{"formula": "monoclinic SnNbS₂ (tin niobium sulfide)", "sg": "P2₁/c, no. 14", "case": "element: Sn", "xc": "r2SCAN+rVV10", "¹¹⁹Sn IS range over all sites [mm/s]": 0.00, "ΔE_Q(¹¹⁹Sn) [mm/s]": 0.90}